First-principles data

monoclinic Al2Cu3Ti3Ni2 (Pm) by GGA-PBEsol (remark: doubtful: it relaxed to a cell whose proportions differ from the given one's by over 8%) → net magnetic moment 0.1 μB per atom